When O3/Ir(111) (methylcyclopentadienyl precoverage 1.9 nm⁻²) (slab cell with a surface area of 1.61 nm²) is calculated with r2SCAN+rVV10//rev-vdW-DF2 (remark: the same calculation in rev-vdW-DF2 missed its lab check on clean surfaces; includes a transfer of charge that depends on the cell, and is probably overstated; an adsorbed state may be short-lived; only a state on top of the layer, and a chemisorbed one may have been missed; it may split as it lands), the ΔE_ads (negative for stable adsorption) is -1.00 eV.